First-principles data

* ordered Hf0.5Zr0.5O2 (space group Pc), V_{O}–Ta_{Hf} complex, polar orthorhombic phase, Hf and Zr in alternate (001) planes, charge -3, on the O site with 2 Zr at 2.04 to 2.16 Å and 1 Hf at 2.13 Å, atom: Ta with 5 O at 2.07 to 2.49 Å and 1 Zr at 2.79 Å, part of the defect: r2SCAN ΔSCF (remark: such values missed their lab check, which had only other elements; the frozen core may make Ta's shifts 10 to 20% too large) ΔE_B(Ta 4f) relative to Ta_Hf (q = +1) -4.59 eV, Ta 4f initial-state CLS vs. Ta_Hf (q = +1) -3.65 eV, final-state contribution to the Ta 4f core-level shift relative to Ta on the Hf site in charge state +1 -0.94 eV